Simulation summary

When Ga$_{2}$Ir$_{2}$FeTi$_{2}$Mg in P$\bar{4}$m2 is calculated with r2SCAN meta-GGA, the mean Bader atomic volume of magnesium is 5.2 Å³, the mean Bader atomic volume of titanium is 9.9 Å³, the mean Bader atomic volume of iron is 12.6 Å³, the mean Bader atomic volume of iridium is 24.6 Å³ and the mean Bader atomic volume of gallium is 14.2 Å³.
We ran r²SCAN+U on BaLaFeO$_{4}$ (barium lanthanum iron oxide) in Pnma and found that its electron effective mass is 10.00 m₀.
When PaBr$_{11}$ (protactinium bromide) in P$\bar{1}$ is calculated with r²SCAN+rVV10, the elastic constant C$_{24}$ is -1.6 GPa, the elastic constant C$_{25}$ is -0.8 GPa, the elastic constant C$_{26}$ is 0.4 GPa, the elastic constant C$_{34}$ is 1.7 GPa, the elastic constant C$_{35}$ is -3.4 GPa and the elastic constant C$_{36}$ is -0.3 GPa.
We ran r2SCAN meta-GGA on ordered Cs$_{0.5}$Na$_{0.5}$SH in I4/m and found that its Na NQCC (absolute value) is 1.69 MHz, its highest Na NQR frequency is 0.843 MHz, its V$_{zz}$(H) is 2.20 ×10²¹ V/m², its EFG asymmetry (H) is 0.02, its H NQCC (absolute value) is 0.152 MHz and its highest H NQR frequency is 0.115 MHz.